Simulation summary

Hf3SiO8 (112) in I-42m, #121, outermost layer 3 O, subsurface O and Hf3Si, from the bulk band edges
functional: r²SCAN
ionization potential: 8.6 eV

Na2UTe2O10 (100) in C2/m, #12, outermost layer Na, subsurface O, from the bulk band edges
functional: r²SCAN
ionization potential: 5.5 eV